Simulation summary

1. diamond-cubic Ge [Fd-3m], S on Ge's site, neutral: HSE06 hybrid DFT (remark: rough, as its electronic state depends on the k-points; the force constants are rough) stretching force constant between sulfur and each of its 4 nearest germanium atoms 1.5 eV/Å²